Computed values

| compound | symmetry | case | functional | remark | result |
|---|---|---|---|---|---|
| bare monoclinic ZrO2(-111) | - | band of the umbrella of CH3 bonded to Si (3 modes per cell) at the reacting site after the step SiMe3(NMe2) → SiMe3* + NMe2*, 1.3 nm² cell | r2SCAN+rVV10 | such values missed their lab check in r2SCAN+rVV10; the product may have lower forms | harmonic freq. (intensity-weighted avg.) 1259 cm-1; ω$_{harm}$ (D in place of H) 1003 cm-1 |
| α-cristobalite SiO2(101) with 4.9 single silanols per nm² | - | loss peak (mostly the bend of OH bonded to Hf and Si) in the infrared difference spectrum (after less before, reacting groups only, field normal to the surface, 20 cm-1 line width) of the step O-HfI3* + H2O → O-HfI2(OH)* + HI (earlier: HfI4 binds at O-H and loses I as HI), 1.6 nm² cell | r2SCAN+rVV10 | such values missed their lab check in r2SCAN+rVV10; the product may have lower forms | harm. freq. 1152 cm-1 |
| wurtzite GaN | P63mc | S on N's site next to interstitial F, charge 0, Cs symmetry, local vibrational mode: the 7th highest of 7, mostly of atoms other than the defect's F, in a phonon gap | DFT-r2SCAN | its lab check passed, but had no case like this | harm. freq. 373 cm-1; vibrational frequency in the harmonic approximation with one sulfur-32 atom 2.35 Å from the defect's fluorine replaced by sulfur-34 366 cm-1 |
| beta-SiC | - | interstitial H atom neighboring antisite C on the Si sublattice, 3C polytype, charge 0, C3v symmetry, local vibrational mode: the 5th highest of 5, mostly of atoms other than the defect's H and C, in a phonon gap | DFT-r2SCAN | its lab check passed, but had no case like this | harm. freq. 673 cm-1; wavenumber ν̃ in the harmonic approximation for ²H on the defect's H site 660 cm-1; harmonic wavenumber ν̃ with the defect's carbon-12 atom replaced by carbon-13 672 cm-1 |